Crystal, Symmetry, Functional, Result
Ca2Pt3GeSi4, "P-4m2, #115", r²SCAN, ρ × λ (worst axis) 45.6 ×10⁻¹⁶ Ω m²
Zr3Zn2In, "P4/mmm, #123", r²SCAN, ρ × λ (worst axis) 30.6 ×10⁻¹⁶ Ω m²
FeCo2, "P2/m, #10", r²SCAN, ρ × λ (worst axis) 8.26 ×10⁻¹⁶ Ω m²; spin polarization P of the electric current 68 %
Mg2In3Bi, "P-1, #2", r²SCAN, ρ × λ (worst axis) 27.9 ×10⁻¹⁶ Ω m²
Sc2Ag2C, "R-3m, #166", r²SCAN, ρ × λ (worst axis) 46.6 ×10⁻¹⁶ Ω m²
Sr3Ni2Ge3, "Cmcm, #63", r²SCAN, ρ × λ (worst axis) 51.1 ×10⁻¹⁶ Ω m²
Sc3RhCu2, "P-3m1, #164", r²SCAN, ρ × λ (worst axis) 12.8 ×10⁻¹⁶ Ω m²
CaUP2, "R-3m, #166", r²SCAN, ρ × λ (worst axis) 73.7 ×10⁻¹⁶ Ω m²
Y6CuSb2, P-62m, r2SCAN+rVV10, ρ × λ (worst axis) 63.7 ×10⁻¹⁶ Ω m²; spin polarization P of the electric current 68 %
Ca2Pd5Ga5, Pmmm, r²SCAN, ρ × λ (worst axis) 20.2 ×10⁻¹⁶ Ω m²
HfSiP, P4/nmm, r²SCAN, ρ × λ (worst axis) 49.2 ×10⁻¹⁶ Ω m²
Cu5In, "Cmmm, #65", r²SCAN, ρ × λ (worst axis) 7.86 ×10⁻¹⁶ Ω m²
Sc5Au, "C2/m, #12", r²SCAN, ρ × λ (worst axis) 37.2 ×10⁻¹⁶ Ω m²; spin polarization P of the electric current -20 %
Zr2CoCu, "P21/m, #11", r²SCAN, ρ × λ (worst axis) 24.8 ×10⁻¹⁶ Ω m²
La4Mg7Si6, "C2/m, #12", r²SCAN, ρ × λ (worst axis) 75.4 ×10⁻¹⁶ Ω m²; spin polarization P of the electric current -4 %
Hf3BSe3, P21/m, r²SCAN, ρ × λ (worst axis) 106 ×10⁻¹⁶ Ω m²
Zr5P2Te4, "R-3m, #166", r2SCAN+rVV10, ρ × λ (worst axis) 159 ×10⁻¹⁶ Ω m²
Ag5Sn2Te7, "C2, #5", r2SCAN+rVV10, ρ × λ (worst axis) 69.5 ×10⁻¹⁶ Ω m²
Ca2Ni3AgSb4, "P-4m2, #115", r²SCAN, ρ × λ (worst axis) 29.8 ×10⁻¹⁶ Ω m²
YZr5N4, C2/m, r²SCAN, ρ × λ (worst axis) 39.7 ×10⁻¹⁶ Ω m²
Pt3Ag2, "Cm, #8", r²SCAN, ρ × λ (worst axis) 20.0 ×10⁻¹⁶ Ω m²
YScB12, "P4/mmm, #123", r²SCAN, ρ × λ (worst axis) 20.4 ×10⁻¹⁶ Ω m²
Fe2Ge, "P-3m1, #164", r²SCAN, ρ × λ (worst axis) 12.2 ×10⁻¹⁶ Ω m²; spin polarization P of the electric current 53 %
ZrRhZn, "Cmcm, #63", r²SCAN, ρ × λ (worst axis) 20.4 ×10⁻¹⁶ Ω m²